Simulation summary

Formula  System  Method  Remark  Core-level Zn 2p3/2 binding-energy shift (relative to the substrate's own line) [eV]  Initial-state part of the Zn 2p3/2 shift (relative to the substrate's own line) [eV]  Final-state (screening) part of the Zn 2p3/2 shift (relative to the substrate's own line) [eV]
pristine am-InGaZnO$_4$ surface  surface Zn atom (bonded to 3 O, and to O of the adsorbate; 1.6 Å below the adsorbate-free surface's top heavy atom) beside reacted hexafluoroacetylacetone (enol) (split into C5HF6O2 (on In and Zn) and H (on O)), areal coverage of 0.86 per square nanometer  r2SCAN ΔSCF on r2SCAN+rVV10 geometries  its lab check passed, but had no case like this; one small patch, and a learned potential made the glass; other products may be lower  0.37  0.20  0.17